Relaxed structures from a DFT study of Sc on Sn's site in Zn2SnO4 (P4122)

They can include metastable forms and reference structures, such as a clean host or a free molecule. Learned potentials proposed many of the starting structures, and made any amorphous part.

A periodic cell (O64ScSn15Zn32, charge -1), relaxed in r2SCAN with forces of up to 0.17 eV/Å left:
112
Lattice="6.133 6.133 -8.6148 6.133 -6.133 -8.6148 -6.133 6.133 -8.6148" pbc="T T T"
Zn 4.756 6.139 -23.698
O 6.063 4.564 -23.63
O 4.553 3.214 -21.628
O 4.562 6.078 -21.595
O 7.71 3.208 -21.456
Zn 6.132 4.767 -21.538
O 2.934 4.571 -19.471
O 6.197 1.569 -19.351
Sn 7.565 3.068 -19.386
O 6.197 4.574 -19.445
O 2.915 1.581 -19.346
O 9.062 1.582 -19.304
O 2.929 7.707 -19.301
Zn 4.581 4.54 -18.289
O 7.699 0.071 -17.29
O 1.529 2.944 -17.323
O 7.72 2.938 -17.322
O 1.564 6.19 -17.282
O 1.573 9.045 -17.317
O 4.597 0.017 -17.183
O 10.698 0.071 -17.175
Zn 0.048 1.383 -17.217
Sc 3.066 1.378 -17.235
Zn 6.086 1.383 -17.248
Sn 9.198 1.443 -17.234
O 4.567 6.19 -17.182
Sn 3.067 7.56 -17.231
O 4.602 2.945 -17.142
Zn 1.549 4.539 -16.177
Zn 1.542 10.708 -16.166
Zn 7.677 4.569 -16.148
O 9.336 1.583 -15.162
O 3.204 7.707 -15.162
Zn 4.718 0.008 -15.113
O -0.064 1.569 -15.115
O 3.218 1.58 -15.123
O 6.073 1.563 -15.129
Sn -1.433 3.069 -15.076
Sn 4.679 3.059 -15.1
Zn -1.382 6.134 -15.076
Zn 4.753 6.125 -15.08
O -0.065 7.701 -15.129
Sn -1.443 9.2 -15.076
O 6.069 -1.567 -15.02
O 9.331 -1.574 -14.997
O -0.066 4.574 -15.018
O 3.196 4.57 -14.997
O 6.069 4.566 -15.013
Zn 1.587 1.567 -14.018
Zn 7.68 1.565 -14.009
Zn 1.558 7.693 -14.002
O 4.549 -2.928 -13.014
O 4.566 -0.063 -12.976
O -1.578 3.207 -13.007
O 4.561 3.218 -13.01
O -1.569 6.077 -12.979
O 4.562 6.083 -12.977
Sn 3.067 -1.433 -12.928
Zn 6.135 -1.371 -12.926
Sn 9.195 -1.432 -12.923
O 1.569 -0.055 -12.871
O 7.704 -0.049 -12.873
Sn 3.072 4.7 -12.932
Zn 0.001 4.766 -12.924
Zn 6.13 4.761 -12.922
O 1.571 6.077 -12.87
O 7.705 -2.914 -12.84
O 1.58 3.213 -12.836
O 7.715 3.205 -12.836
Zn 4.584 1.566 -11.866
Zn -1.557 1.559 -11.845
Zn -1.588 7.699 -11.834
O 2.93 -1.575 -10.857
O -3.196 4.541 -10.858
O 2.933 4.558 -10.856
O 6.196 -1.568 -10.835
Zn 1.382 0.001 -10.773
Zn 7.511 -0.009 -10.769
Sn 1.442 3.065 -10.773
Sn 7.568 3.067 -10.769
O 0.069 4.563 -10.833
O 6.194 4.566 -10.829
Zn 1.376 6.139 -10.768
O 6.191 -4.571 -10.723
Sn 7.585 -3.077 -10.749
O 0.065 1.567 -10.718
O 2.936 1.578 -10.688
O 6.194 1.565 -10.718
Zn 4.587 -1.565 -9.701
Zn -1.545 4.575 -9.686
Zn 4.583 4.588 -9.69
O 1.57 0.06 -8.669
O 1.577 2.93 -8.704
O -4.598 6.149 -8.669
O 4.562 0.06 -8.566
Zn -0.002 1.371 -8.617
Sn 3.066 1.439 -8.618
Zn 6.134 1.371 -8.615
O 4.546 -3.196 -8.527
O -1.573 2.913 -8.534
O 4.555 2.929 -8.531
Zn 1.546 4.589 -7.545
O -0.062 1.566 -6.515
O 3.198 1.579 -6.548
Sn -1.437 3.067 -6.466
O 3.202 -1.575 -6.379
O -2.939 4.541 -6.379
Zn 1.549 1.566 -5.37
Sn 3.065 -1.433 -4.308
O 1.566 -0.063 -4.26
Zn -1.548 1.565 -3.227
Zn 1.41 0.009 -2.124

A periodic cell (O64ScSn15Zn32, charge +1), relaxed in r2SCAN with forces of up to 0.19 eV/Å left:
112
Lattice="6.133 6.133 -8.6148 6.133 -6.133 -8.6148 -6.133 6.133 -8.6148" pbc="T T T"
Zn 4.787 6.139 -23.721
O 4.563 3.217 -21.636
O 4.582 6.082 -21.626
Zn 6.141 4.762 -21.543
O 7.707 3.193 -21.44
Zn 4.571 7.677 -20.469
O 2.931 4.558 -19.49
Sn 7.558 3.066 -19.387
O 6.197 4.573 -19.448
O 2.904 1.611 -19.334
O 6.15 1.571 -19.255
O 9.051 1.575 -19.291
O 2.928 7.698 -19.306
Zn 4.588 4.591 -18.327
O 7.642 0.107 -17.259
O 1.467 2.969 -17.345
O 7.739 2.962 -17.312
O 1.56 6.169 -17.296
O 1.582 9.012 -17.327
O 10.754 0.106 -17.205
Sn 9.199 1.431 -17.231
Zn 6.213 1.586 -17.168
Sc 3.065 1.709 -17.231
O 4.57 6.169 -17.166
Zn 0.003 7.505 -17.232
Sn 3.065 7.527 -17.23
O 4.664 2.971 -17.116
Zn 1.541 4.591 -16.136
Zn 1.602 10.516 -16.051
O 6.029 1.527 -15.153
O -0.02 1.57 -15.206
O 9.346 1.575 -15.17
O 3.202 7.699 -15.155
O 5.998 -1.502 -15.088
O 3.226 1.611 -15.129
Sn -1.426 3.066 -15.074
Zn -1.372 6.15 -15.075
Zn 4.758 6.133 -15.065
O -0.05 7.712 -15.131
Sn -1.436 9.205 -15.086
O 9.344 -1.558 -15.022
Zn 4.613 0.031 -15.035
Sn 4.698 3.081 -15.022
O -0.067 4.574 -15.014
O 3.198 4.56 -14.977
O 6.082 4.572 -14.996
O -0.042 10.701 -15.05
O 3.205 -1.62 -14.916
Zn 1.578 1.56 -13.994
Zn 7.684 1.558 -14.018
Zn 1.561 7.678 -13.991
O 4.585 -2.934 -12.983
Sn 9.211 -1.419 -12.951
Zn 6.136 -1.345 -12.963
O 4.554 -0.056 -12.951
O -1.578 3.191 -13.021
O 4.564 3.234 -12.961
O -1.579 6.065 -12.977
O 4.558 6.082 -12.958
O 7.7 -2.898 -12.883
Sn 3.078 -1.455 -12.87
O 1.577 -0.067 -12.87
O 7.705 -0.051 -12.889
O 7.678 3.197 -12.864
Sn 3.054 4.712 -12.904
Zn -0.01 4.76 -12.918
Zn 6.127 4.788 -12.884
O 1.569 3.217 -12.824
O 1.549 6.08 -12.836
Zn -1.581 7.692 -11.854
Zn 4.562 1.564 -11.831
O 6.18 -1.562 -10.852
O -3.209 4.513 -10.931
Sn 7.56 -3.053 -10.821
O 2.919 -1.579 -10.825
Zn 1.369 0.016 -10.772
Zn 7.504 -0.001 -10.782
Sn 1.431 3.07 -10.761
Sn 7.561 3.055 -10.787
O 0.039 4.569 -10.797
O 2.917 4.575 -10.829
O 6.263 4.63 -10.76
O 6.233 -4.609 -10.694
O 0.047 1.577 -10.713
O 2.919 1.583 -10.681
O 6.186 1.567 -10.72
Zn 1.342 6.14 -10.742
Zn -1.606 4.384 -9.797
Zn 4.578 -1.52 -9.695
Zn 4.594 4.585 -9.694
Zn 6.052 -4.547 -8.678
O 1.565 0.079 -8.672
O 1.57 2.94 -8.695
O 4.566 0.078 -8.56
Zn -0.006 1.372 -8.612
Sn 3.066 1.454 -8.614
O -3.828 5.87 -8.621
O -2.31 5.869 -8.612
O 4.525 -3.172 -8.535
O -1.584 2.879 -8.52
O 4.561 2.94 -8.538
Zn 1.553 -1.519 -7.537
Zn 1.533 4.586 -7.54
O -0.055 1.568 -6.51
O 3.211 1.583 -6.548
O 3.211 -1.58 -6.407
Sn -1.432 3.055 -6.445
Zn 1.568 1.566 -5.398
Sn 3.052 -1.456 -4.364
O 1.576 -0.057 -4.281
Zn -1.554 1.558 -3.216
Zn 1.517 0.03 -2.197

A periodic cell (O64ScSn15Zn32, atomic moments summing to 0.9 μB), relaxed in r2SCAN with forces of up to 0.16 eV/Å left:
112
Lattice="6.133 6.133 -8.6148 6.133 -6.133 -8.6148 -6.133 6.133 -8.6148" pbc="T T T"
Zn 4.751 6.138 -23.692
O 6.064 4.568 -23.63
O 4.55 3.215 -21.626
O 4.562 6.079 -21.596
O 7.708 3.207 -21.459
Zn 6.131 4.765 -21.538
O 2.933 4.557 -19.467
Sn 7.564 3.069 -19.394
O 6.197 4.573 -19.448
O 2.91 1.567 -19.344
O 6.192 1.566 -19.339
O 9.061 1.582 -19.3
O 2.928 7.707 -19.301
Zn 4.586 4.548 -18.294
O 7.692 0.074 -17.286
O 1.525 2.937 -17.322
O 7.712 2.931 -17.319
O 1.563 6.186 -17.287
O 1.575 9.048 -17.317
O 4.605 0.022 -17.177
O 10.706 0.073 -17.18
Zn 0.036 1.398 -17.221
Sc 3.067 1.399 -17.232
Zn 6.095 1.397 -17.246
Sn 9.199 1.444 -17.233
O 4.569 6.185 -17.177
Sn 3.067 7.555 -17.231
O 4.606 2.939 -17.144
Zn 1.544 4.548 -16.171
Zn 1.535 10.698 -16.162
Zn 7.681 4.575 -16.149
O 9.337 1.582 -15.166
O 3.204 7.707 -15.163
Zn 4.714 0.012 -15.103
O -0.06 1.566 -15.128
O 3.22 1.568 -15.122
O 6.074 1.563 -15.135
Sn -1.432 3.068 -15.07
Sn 4.684 3.058 -15.092
Zn -1.385 6.135 -15.078
Zn 4.75 6.129 -15.079
O -0.066 7.701 -15.132
Sn -1.443 9.2 -15.076
O 3.194 -1.583 -15
O 6.062 -1.554 -15.02
O 9.332 -1.569 -14.998
O -0.065 4.572 -15.015
O 3.198 4.557 -14.999
O 6.072 4.568 -15.008
Zn 1.58 1.566 -14.009
Zn 7.683 1.563 -14.006
Zn 1.555 7.692 -14.006
O 4.549 -2.926 -13.014
O 4.571 -0.065 -12.984
O -1.576 3.205 -13.004
O 4.567 3.218 -13.004
O -1.57 6.077 -12.978
O 4.566 6.08 -12.979
Sn 3.062 -1.435 -12.927
Zn 6.137 -1.382 -12.925
Sn 9.195 -1.429 -12.922
O 1.569 -0.055 -12.871
O 7.7 -0.052 -12.871
Sn -3.062 4.697 -12.923
Sn 3.07 4.705 -12.93
Zn 6.128 4.749 -12.923
Zn 0.001 4.764 -12.924
O 1.569 6.079 -12.869
O 7.698 -2.916 -12.846
O 1.582 3.215 -12.838
O 7.716 3.208 -12.836
Zn 4.584 1.561 -11.859
Zn -1.555 1.557 -11.842
Zn -1.581 7.698 -11.841
O 2.93 -1.577 -10.856
O -3.196 4.551 -10.851
O 2.933 4.564 -10.854
Sn 7.579 -3.074 -10.76
O 6.192 -1.565 -10.841
Zn 1.385 0.002 -10.772
Zn 7.514 -0.004 -10.771
Sn 1.442 3.066 -10.772
Sn 7.57 3.065 -10.769
O 0.069 4.567 -10.833
O 6.203 4.58 -10.83
Zn 1.38 6.139 -10.774
O 6.192 -4.57 -10.717
O 0.066 1.567 -10.716
O 2.936 1.579 -10.689
O 6.194 1.567 -10.717
Zn 4.583 -1.559 -9.7
Zn -1.537 4.565 -9.688
Zn 4.584 4.58 -9.693
O 1.569 0.058 -8.67
O 1.578 2.93 -8.704
O -4.608 6.155 -8.675
O 4.563 0.058 -8.564
Zn -0.001 1.372 -8.617
Sn 3.066 1.436 -8.618
Zn 6.133 1.371 -8.615
O 4.554 -3.203 -8.53
O -1.575 2.915 -8.533
O 4.555 2.93 -8.531
Zn 1.547 4.582 -7.543
O -0.062 1.567 -6.517
O 3.197 1.579 -6.547
Sn -1.438 3.066 -6.466
O 3.202 -1.578 -6.379
Zn 1.549 1.561 -5.378
O 1.561 -0.065 -4.253
Zn -1.551 1.562 -3.23
Zn 1.417 0.012 -2.135

A periodic cell (O160ScSn39Zn80, charge -1), relaxed in r2SCAN:
280
Lattice="6.133 12.266 -8.6148 6.133 12.266 8.6148 12.266 -6.133 -8.6148" pbc="T T T"
Zn 17.03 6.134 -15.079
O 18.335 7.699 -15.103
O 16.815 3.201 -13.003
O 16.828 6.071 -12.972
O 16.818 9.341 -13.002
Sn 15.33 4.698 -12.924
O 13.83 6.073 -12.871
Zn 18.4 10.89 -12.923
O 13.847 9.332 -12.843
O 19.972 9.343 -12.834
Zn 16.847 7.694 -11.853
O 15.188 4.556 -10.853
O 15.193 10.685 -10.854
Zn 13.643 -0.011 -10.763
Sn 13.698 3.062 -10.771
O 12.324 4.563 -10.824
Zn 13.642 6.129 -10.769
Sn 13.7 9.194 -10.773
Sn 19.832 9.199 -10.77
O 12.329 10.688 -10.835
O 18.457 10.701 -10.818
Zn 19.776 12.266 -10.768
O 12.324 1.564 -10.716
O 15.195 1.582 -10.685
O 12.326 7.693 -10.717
O 15.196 7.708 -10.687
O 18.456 7.699 -10.711
O 18.46 13.835 -10.715
O 21.33 13.846 -10.685
Zn 10.704 4.573 -9.699
Zn 16.836 4.578 -9.697
Zn 10.725 10.709 -9.675
Zn 16.835 10.713 -9.697
O 13.83 0.066 -8.664
O 13.843 2.929 -8.7
O 13.832 6.193 -8.669
O 7.709 9.04 -8.698
O 13.843 9.061 -8.7
O 7.677 12.284 -8.664
O 13.825 12.33 -8.673
O 19.967 12.328 -8.668
O 19.977 15.193 -8.699
Zn 12.325 -4.747 -8.588
O 10.701 0.056 -8.561
Zn 12.268 1.372 -8.614
Sn 15.334 1.431 -8.615
O 10.702 6.183 -8.561
O 16.832 6.193 -8.56
Zn 12.265 7.509 -8.614
Zn 18.4 7.509 -8.611
Sn 9.201 7.557 -8.617
Sn 15.332 7.569 -8.616
O 10.724 12.283 -8.556
O 16.829 12.328 -8.562
Zn 12.212 13.649 -8.626
Zn 18.396 13.642 -8.617
Sn 15.322 13.699 -8.615
Sn 21.469 13.701 -8.617
O 10.688 2.926 -8.533
O 10.693 9.041 -8.53
O 16.821 9.063 -8.533
O 16.821 15.193 -8.536
Zn 13.818 -1.583 -7.557
Zn 7.678 10.705 -7.551
Zn 7.686 4.567 -7.543
Zn 13.822 4.572 -7.543
Zn 13.805 10.719 -7.54
Zn 19.955 10.707 -7.539
Zn 19.956 16.839 -7.543
O 9.339 -4.555 -6.544
Sn 10.837 -3.064 -6.459
Zn 10.891 -0.002 -6.461
O 9.339 1.576 -6.547
O 12.206 1.568 -6.513
O 15.471 1.583 -6.545
Sn 10.833 3.066 -6.463
Zn 10.889 6.132 -6.46
Zn 17.025 6.135 -6.459
O 6.072 7.694 -6.514
O 9.342 7.699 -6.544
O 12.206 7.696 -6.511
O 15.472 7.709 -6.547
O 18.342 7.703 -6.512
Sn 4.699 9.197 -6.459
Sn 10.831 9.201 -6.461
Sn 16.965 9.202 -6.462
Zn 10.846 12.279 -6.49
Zn 17.02 12.266 -6.461
O 9.35 13.844 -6.505
O 12.206 13.827 -6.506
O 15.473 13.842 -6.544
O 18.34 13.833 -6.517
O 21.604 13.843 -6.547
Sn 10.812 15.321 -6.482
Sn 16.963 15.331 -6.466
Zn 17.02 18.396 -6.462
O 9.334 -1.578 -6.378
O 12.204 -1.56 -6.399
O 9.336 4.551 -6.38
O 12.207 4.566 -6.408
O 15.469 4.556 -6.378
O 6.07 10.691 -6.394
O 9.325 10.666 -6.371
O 12.201 10.698 -6.396
O 15.465 10.687 -6.379
O 18.337 10.702 -6.41
O 12.203 16.83 -6.396
O 15.468 16.819 -6.38
O 18.339 16.832 -6.411
O 21.6 16.817 -6.377
Zn 7.69 1.553 -5.388
Zn 13.828 1.553 -5.39
Zn 7.695 7.687 -5.391
Zn 13.827 7.689 -5.388
Zn 7.72 13.822 -5.398
Zn 13.815 13.817 -5.394
Zn 19.959 13.818 -5.389
Zn 19.962 19.953 -5.393
O 10.699 -0.058 -4.358
O 4.558 3.208 -4.393
O 10.69 3.207 -4.393
O 16.822 3.207 -4.393
O 4.566 6.075 -4.366
O 10.699 6.069 -4.36
O 16.83 6.076 -4.365
O 10.685 9.331 -4.388
O 16.816 9.335 -4.394
O 10.698 12.197 -4.351
O 16.836 12.203 -4.363
O 10.694 15.484 -4.389
O 16.823 15.472 -4.394
O 10.698 18.344 -4.357
O 16.83 18.336 -4.362
Zn 6.13 -1.375 -4.308
Sn 9.198 -1.433 -4.309
O 7.699 -0.061 -4.256
Sn 9.195 4.697 -4.309
Sn 15.335 4.701 -4.307
Zn 6.129 4.754 -4.305
Zn 12.267 4.756 -4.307
O 7.698 6.073 -4.256
O 13.832 6.073 -4.254
Sn 9.196 10.831 -4.308
Sn 15.334 10.83 -4.307
Zn 6.133 10.89 -4.307
Zn 12.263 10.897 -4.314
Zn 18.406 10.879 -4.301
O 19.968 12.211 -4.256
Sn 9.199 16.965 -4.311
Zn 12.26 17.012 -4.313
Sn 15.328 16.962 -4.31
Zn 18.397 17.021 -4.309
O 13.83 18.336 -4.254
O 13.832 -0.055 -4.247
O 7.714 3.201 -4.229
O 13.846 3.205 -4.225
O 7.709 9.33 -4.222
O 13.844 9.335 -4.224
O 19.97 9.35 -4.219
O 7.696 12.204 -4.245
O 13.837 12.206 -4.249
O 13.849 15.464 -4.223
O 19.974 15.47 -4.227
Zn 4.542 1.559 -3.211
Zn 10.709 1.56 -3.232
Zn 4.575 7.685 -3.229
Zn 10.711 7.691 -3.234
Zn 16.859 7.692 -3.226
Zn 10.709 13.831 -3.249
Zn 16.845 13.823 -3.238
Zn 10.714 19.961 -3.236
Zn 16.842 19.958 -3.235
Sn 7.559 3.062 -2.156
Sn 13.703 3.068 -2.155
O 2.934 4.571 -2.233
O 6.193 4.568 -2.212
O 9.06 4.553 -2.24
O 12.329 4.568 -2.207
O 15.2 4.555 -2.235
Zn 7.506 6.127 -2.152
Zn 13.65 6.134 -2.153
Sn 7.564 9.196 -2.155
Sn 13.702 9.196 -2.155
O 6.191 10.697 -2.205
O 9.058 10.683 -2.234
O 12.327 10.695 -2.206
O 15.197 10.685 -2.235
O 18.462 10.697 -2.217
Zn 7.51 12.266 -2.156
Zn 13.642 12.263 -2.155
Sn 13.698 15.326 -2.156
O 9.057 16.826 -2.235
O 12.327 16.829 -2.205
O 15.193 16.816 -2.239
Zn 13.64 18.396 -2.157
Sn 13.704 21.465 -2.153
Zn 7.499 -0.004 -2.149
O 2.916 1.579 -2.1
O 6.194 1.561 -2.118
O 9.063 1.578 -2.073
O 6.192 7.697 -2.098
O 9.061 7.706 -2.071
O 12.326 7.696 -2.1
O 15.196 7.708 -2.073
O 18.459 7.695 -2.099
Sn 19.852 9.189 -2.124
O 9.062 13.845 -2.069
O 12.322 13.829 -2.101
O 15.198 13.841 -2.072
O 12.327 19.964 -2.1
O 15.195 19.965 -2.073
Zn 10.704 4.574 -1.084
Zn 16.862 4.589 -1.074
Zn 10.706 10.71 -1.084
Zn 16.857 10.7 -1.078
Zn 10.704 16.843 -1.084
Zn 4.579 4.544 -1.05
O 1.538 2.944 -0.08
O 7.719 2.932 -0.09
O 7.701 6.189 -0.052
O 13.84 6.193 -0.054
O 7.711 9.056 -0.084
O 13.844 9.054 -0.084
O 7.699 12.323 -0.055
O 13.832 12.322 -0.055
O 7.709 15.194 -0.084
O 13.845 15.187 -0.085
O 13.833 18.448 -0.055
Sc 3.068 1.376 0.004
Zn 6.133 7.504 0.002
Zn 12.272 7.506 0
Sn 9.201 7.561 -0.002
Sn 15.348 7.566 -0.004
Zn 12.265 13.64 -0.002
Sn 9.198 13.699 0.001
Sn 15.335 13.694 -0.003
Zn 12.27 19.774 0
O 4.597 2.942 0.089
O 4.57 6.197 0.053
O 10.703 6.189 0.051
O 16.844 6.199 0.061
O 4.553 9.065 0.082
O 10.688 9.059 0.081
O 16.814 9.067 0.091
O 10.698 12.323 0.054
O 10.686 15.195 0.085
O 10.701 18.458 0.052
O 10.69 21.329 0.085
Zn 7.674 4.565 1.074
Zn 7.688 10.704 1.074
Zn 13.822 10.701 1.07
O 6.072 7.698 2.101
O 9.341 7.706 2.067
O 12.206 7.696 2.098
O 9.333 13.844 2.071
O 12.206 13.831 2.095
O 3.199 4.571 2.239
Zn 4.752 6.124 2.151
Sn 4.701 9.2 2.153
Sn 10.833 9.199 2.151
O 6.073 10.7 2.208
O 9.336 10.682 2.235
O 12.207 10.698 2.204
Zn 10.886 12.265 2.157
Sn 10.829 15.331 2.157
O 9.336 16.823 2.238
O 12.206 16.829 2.205
Zn 10.886 18.395 2.154
Zn 7.692 7.685 3.226
Zn 7.689 13.83 3.255
O 10.689 9.333 4.218
O 10.7 12.204 4.248
Sn 9.2 10.832 4.309
Zn 6.135 10.897 4.317
Sn 9.199 16.963 4.315
O 7.715 9.329 4.388
O 7.699 12.199 4.359
O 6.201 10.698 6.399
O 9.076 10.667 6.375
Zn 7.553 12.279 6.5

A periodic cell (O160ScSn39Zn80, charge +1), relaxed in r2SCAN:
280
Lattice="6.133 12.266 -8.6148 6.133 12.266 8.6148 12.266 -6.133 -8.6148" pbc="T T T"
O 18.372 7.713 -15.19
Zn 17.046 6.145 -15.089
O 16.835 3.216 -13.017
O 16.848 6.081 -12.994
O 16.808 9.338 -12.992
Sn 15.342 4.71 -12.932
O 13.84 6.08 -12.871
Zn 18.388 10.899 -12.909
O 13.833 9.347 -12.828
O 19.97 9.338 -12.837
Zn 16.839 7.683 -11.838
O 15.198 4.561 -10.862
Zn 13.645 0.006 -10.772
Sn 13.706 3.068 -10.779
O 12.33 4.567 -10.831
Zn 13.644 6.133 -10.77
Sn 13.697 9.198 -10.759
Sn 19.824 9.197 -10.768
O 12.308 10.699 -10.799
O 15.172 10.7 -10.839
O 18.453 10.702 -10.819
Zn 19.773 12.268 -10.763
O 12.329 1.569 -10.721
O 15.2 1.582 -10.687
O 12.319 7.703 -10.713
O 15.19 7.715 -10.682
O 18.452 7.697 -10.712
O 18.458 13.837 -10.712
O 21.328 13.843 -10.688
Zn 10.662 10.512 -9.803
Zn 10.713 4.561 -9.703
Zn 16.835 4.581 -9.694
Zn 16.835 10.703 -9.697
Zn 12.178 -4.537 -8.664
O 13.742 -3.17 -8.714
O 13.833 0.069 -8.674
O 13.846 2.934 -8.705
O 13.834 6.192 -8.669
O 7.719 9.014 -8.705
O 13.841 9.07 -8.691
O 19.969 12.328 -8.667
O 19.982 15.191 -8.697
O 10.704 0.064 -8.56
Zn 12.265 1.387 -8.618
Sn 15.335 1.443 -8.614
O 10.71 6.166 -8.556
O 16.829 6.195 -8.561
Sn 9.204 7.523 -8.615
Zn 12.271 7.497 -8.61
Zn 18.396 7.51 -8.613
Sn 15.332 7.569 -8.609
O 8.441 11.995 -8.62
O 9.96 11.995 -8.606
O 16.823 12.319 -8.566
O 13.768 12.378 -8.648
Zn 18.404 13.639 -8.614
Sn 15.344 13.701 -8.622
Sn 21.472 13.702 -8.621
Zn 12.358 13.862 -8.555
O 10.69 2.924 -8.534
O 10.688 9.012 -8.52
O 16.817 9.063 -8.532
O 16.83 15.19 -8.538
Zn 13.794 -1.521 -7.524
Zn 7.687 4.558 -7.541
Zn 13.828 4.574 -7.538
Zn 13.799 10.728 -7.537
Zn 19.953 10.706 -7.544
Zn 19.958 16.831 -7.54
Zn 7.739 10.518 -7.421
O 15.462 13.847 -6.555
O 9.349 -4.555 -6.543
Zn 10.879 0.008 -6.457
O 9.341 1.575 -6.547
O 12.209 1.565 -6.515
O 15.474 1.585 -6.542
Sn 10.837 3.065 -6.465
Zn 10.896 6.127 -6.456
Zn 17.026 6.134 -6.462
O 6.083 7.71 -6.518
O 9.34 7.701 -6.541
O 12.215 7.7 -6.508
O 15.474 7.708 -6.541
O 18.336 7.704 -6.516
Sn 4.702 9.205 -6.471
Sn 16.961 9.201 -6.462
O 12.136 10.761 -6.462
Zn 17.014 12.267 -6.464
O 12.166 13.793 -6.538
O 18.337 13.828 -6.518
O 21.612 13.85 -6.549
O 9.361 13.863 -6.523
Sn 16.967 15.332 -6.465
Zn 17.027 18.397 -6.462
Sn 10.824 -3.057 -6.436
O 9.326 -1.576 -6.364
O 12.193 -1.559 -6.389
O 9.338 4.548 -6.379
O 12.213 4.564 -6.404
O 15.476 4.558 -6.372
Sn 10.839 9.189 -6.444
O 6.092 10.706 -6.429
O 15.456 10.687 -6.384
O 18.331 10.705 -6.415
Zn 10.755 12.293 -6.399
Sn 10.826 15.342 -6.418
O 12.212 16.829 -6.386
O 15.478 16.823 -6.378
O 18.344 16.829 -6.41
O 21.621 16.837 -6.391
O 9.343 10.643 -6.294
Zn 7.695 1.547 -5.394
Zn 13.826 1.562 -5.387
Zn 7.696 7.679 -5.379
Zn 13.835 7.685 -5.384
Zn 7.712 13.817 -5.383
Zn 13.822 13.813 -5.396
Zn 19.961 13.824 -5.394
Zn 19.96 19.962 -5.381
O 10.688 -0.055 -4.353
O 4.555 3.207 -4.393
O 10.688 3.206 -4.393
O 16.837 3.217 -4.38
O 4.571 6.081 -4.368
O 10.704 6.067 -4.361
O 16.845 6.076 -4.35
O 10.718 9.326 -4.366
O 16.82 9.336 -4.388
O 16.823 12.209 -4.369
O 10.69 15.482 -4.362
O 16.823 15.47 -4.397
O 10.69 18.341 -4.362
O 16.836 18.332 -4.365
Zn 6.123 -1.374 -4.311
Sn 9.186 -1.419 -4.295
O 13.823 -0.053 -4.251
Sn 9.2 4.698 -4.313
Sn 15.341 4.702 -4.302
Zn 6.133 4.759 -4.315
Zn 12.274 4.753 -4.306
O 7.701 6.068 -4.253
O 19.968 9.351 -4.251
Sn 15.327 10.832 -4.314
Zn 6.141 10.888 -4.302
Zn 12.263 10.897 -4.316
Zn 18.395 10.906 -4.325
O 10.691 12.203 -4.323
O 13.822 12.204 -4.267
O 19.969 12.212 -4.255
Sn 9.186 16.971 -4.301
Zn 12.262 17.034 -4.291
Sn 15.332 16.959 -4.31
Zn 18.406 17.021 -4.313
O 13.836 18.339 -4.253
O 7.679 -0.051 -4.23
O 7.709 3.194 -4.229
O 13.854 3.208 -4.22
O 13.842 6.075 -4.249
O 7.711 9.326 -4.208
O 13.834 9.343 -4.234
Sn 9.21 10.808 -4.246
O 7.708 12.196 -4.249
O 13.84 15.461 -4.234
O 19.99 15.476 -4.236
Zn 4.551 1.555 -3.234
Zn 10.714 1.566 -3.234
Zn 4.579 7.7 -3.239
Zn 10.713 7.672 -3.217
Zn 16.852 7.689 -3.23
Zn 10.7 13.829 -3.203
Zn 16.845 13.828 -3.238
Zn 16.843 19.947 -3.245
Zn 10.705 19.96 -3.238
Sn 7.568 3.067 -2.172
Sn 13.707 3.069 -2.152
O 9.065 4.548 -2.244
O 2.934 4.557 -2.237
O 6.2 4.567 -2.219
O 12.334 4.569 -2.207
O 15.213 4.558 -2.23
Zn 7.517 6.133 -2.155
Zn 13.659 6.13 -2.156
Sn 13.699 9.197 -2.159
Sn 19.835 9.213 -2.194
O 6.19 10.697 -2.204
O 9.057 10.675 -2.198
O 12.328 10.697 -2.206
O 15.187 10.692 -2.246
O 18.449 10.7 -2.228
Zn 13.64 12.265 -2.156
Sn 13.699 15.325 -2.16
O 9.051 16.824 -2.233
O 12.327 16.83 -2.206
O 15.194 16.813 -2.242
Zn 13.641 18.393 -2.158
Sn 13.698 21.457 -2.167
Zn 7.482 0.007 -2.129
O 2.904 1.603 -2.089
O 9.049 1.572 -2.073
O 6.185 7.69 -2.095
O 9.058 7.704 -2.068
O 12.337 7.688 -2.097
O 15.21 7.72 -2.066
O 18.499 7.663 -2.073
Sn 7.553 9.19 -2.141
Zn 7.502 12.265 -2.146
O 9.051 13.842 -2.066
O 12.326 13.829 -2.098
O 15.196 13.839 -2.077
O 12.322 19.968 -2.107
O 15.199 19.97 -2.074
O 6.153 1.573 -2.031
Zn 4.599 4.609 -1.088
Zn 10.71 4.575 -1.085
Zn 16.868 4.6 -1.076
Zn 10.725 10.704 -1.061
Zn 16.83 10.738 -1.097
Zn 10.703 16.843 -1.083
O 7.755 2.973 -0.09
O 7.698 6.196 -0.054
O 13.851 6.183 -0.054
O 7.707 9.05 -0.077
O 13.84 9.056 -0.084
O 7.696 12.328 -0.052
O 13.836 12.322 -0.057
O 7.707 15.193 -0.083
O 13.844 15.188 -0.088
O 13.829 18.434 -0.061
Sc 3.067 1.691 0.001
O 16.9 6.248 0.039
Zn 6.131 7.511 0.006
Zn 12.272 7.496 -0.006
Sn 9.204 7.562 -0.001
Sn 15.326 7.57 0.002
Zn 12.269 13.643 -0.001
Sn 9.199 13.698 0
Sn 15.333 13.698 -0.006
Zn 12.27 19.766 -0.005
O 4.657 2.962 0.104
O 4.564 6.196 0.062
O 10.703 6.186 0.052
O 10.699 9.049 0.078
O 4.557 9.067 0.086
O 16.779 9.11 0.096
O 10.703 12.328 0.052
O 10.686 15.196 0.08
O 10.704 18.461 0.05
O 10.695 21.34 0.076
Zn 7.699 4.608 1.097
Zn 7.68 10.704 1.062
Zn 13.823 10.707 1.069
O 6.072 7.695 2.101
O 9.349 7.706 2.067
O 12.222 7.692 2.093
Sn 10.85 9.192 2.141
Zn 10.897 12.27 2.147
O 9.344 13.843 2.067
O 12.21 13.835 2.097
Sn 10.834 15.333 2.149
Zn 10.896 18.404 2.148
O 3.194 4.553 2.237
Zn 4.753 6.136 2.158
Sn 4.707 9.204 2.158
O 6.076 10.704 2.207
O 9.345 10.676 2.201
O 12.211 10.701 2.204
O 9.34 16.824 2.231
O 12.207 16.834 2.206
Zn 7.696 7.681 3.217
Zn 7.696 13.827 3.208
O 10.691 9.329 4.207
Sn 9.191 10.811 4.248
O 10.69 12.199 4.25
Zn 6.135 10.898 4.32
O 7.708 12.204 4.328
Sn 9.205 16.974 4.297
O 7.685 9.33 4.37
O 9.06 10.646 6.296
Zn 7.647 12.296 6.404
O 6.268 10.764 6.466
